{"compound": "interstitial oxygen near the interface of SiO2 on Si3N4", "system": "distance to interface 1 = 0.5 Å, in a-Si3N4, CN(Si) = 2 at q = +1, CN(Si) = 2 at q = -2", "method": "TASK", "remark": "one site in one model; the glass itself may hold the carrier; the defect moves or rebonds away from this site; its depth differs with its charge; the same calculation in HSE06 missed its lab check", "(0/-1) charge transition level above the VBM of amorphous Si3N4 [eV]": 0.38}